{"compound": "pair of neutral Cr and Ir atoms in vacuum", "system": "lowest unrestricted SCF solution located", "method": "scalar-relativistic MP2", "remark": "less sure, as one determinant describes the pair poorly; unlike r2SCAN's", "net unpaired electron count at an internuclear distance of 2 Å": 5}
{"compound": "pair of neutral Te and Os atoms in vacuum", "system": "lowest unrestricted SCF solution located", "method": "scalar-relativistic r2SCAN", "remark": "spin-contaminated, so the true ground state's may differ", "net unpaired electron count at an internuclear distance of 0.6 Å": 0.00}
{"compound": "pair of neutral S and Lu atoms in vacuum", "system": "lowest unrestricted SCF solution located", "method": "scalar-relativistic r2SCAN", "net unpaired electron count at an internuclear distance of 0.6 Å": 1, "net unpaired electron count at an internuclear distance of 0.7 Å": 1, "net unpaired electron count at an internuclear distance of 0.8 Å": 1, "net unpaired electron count at an internuclear distance of 0.9 Å": 3, "net unpaired electron count at an internuclear distance of 1 Å": 3, "net unpaired electron count at an internuclear distance of 1.1 Å": 3}
{"compound": "an isolated pair of neutral Ru and Tl atoms", "system": "lowest electronic state found, spin-unrestricted", "method": "scalar-relativistic Hartree-Fock", "remark": "unlike r2SCAN's", "net unpaired electron count at an internuclear distance of 1.6 Å": 3, "net unpaired electron count at an internuclear distance of 2.2 Å": 5}
{"compound": "pair of neutral Na and P atoms in vacuum", "system": "lowest unrestricted SCF solution located", "method": "scalar-relativistic LDA", "remark": "unlike r2SCAN's", "net unpaired electron count at an internuclear distance of 0.15 Å": 0.00, "net unpaired electron count at an internuclear distance of 0.45 Å": 2, "net unpaired electron count at an internuclear distance of 1.6 Å": 0.00}
{"compound": "an isolated pair of neutral Ca and W atoms", "system": "lowest electronic state found, spin-unrestricted", "method": "scalar-relativistic r2SCAN", "remark": "spin-contaminated, so the true ground state's may differ", "net unpaired electron count at an internuclear distance of 1.4 Å": 0.00, "net unpaired electron count at an internuclear distance of 1.5 Å": 0.00, "net unpaired electron count at an internuclear distance of 1.6 Å": 0.00, "net unpaired electron count at an internuclear distance of 1.8 Å": 0.00, "net unpaired electron count at an internuclear distance of 2.2 Å": 4}
{"compound": "an isolated pair of neutral Pt and Au atoms", "system": "lowest electronic state found, spin-unrestricted", "method": "scalar-relativistic Hartree-Fock", "remark": "unlike r2SCAN's", "net unpaired electron count at an internuclear distance of 1.2 Å": 5, "net unpaired electron count at an internuclear distance of 1.3 Å": 5}
{"compound": "pair of neutral B and Ba atoms in vacuum", "system": "lowest unrestricted SCF solution located", "method": "scalar-relativistic Hartree-Fock", "remark": "unlike r2SCAN's", "net unpaired electron count at an internuclear distance of 1.8 Å": 3}